Computed values

According to r2SCAN+rVV10, a surface Zr atom (bonded to 5 O, and to 2 F of the adsorbate; 0.8 Å below the adsorbate-free surface's top heavy atom) beside reacted ClF3 (split into ClF (on O and Zr) and 2 × F (on Zr)) on bare monoclinic-phase ZrO<sub>2</sub> (-111) substrate (coverage 0.75 per nm²) (remark: other products may be lower) has a shortest Zr–O bond length of 2.10 Å, a length of the longest zirconium–oxygen bond of 2.31 Å, a shortest surface–adsorbate Zr–F distance of 1.95 Å and a longest Zr–F bond length to the adsorbate of 2.24 Å.